First-principles data

* Sn at the Σ3 (111)[1-10] STGB of Mo (bcc), 1.45 solute atoms per nm²: DFT (r2SCAN) (remark: this method missed its lab check) E_seg at the most stable site (reference: most stable site in bulk Mo, negative = bound) -1.13 eV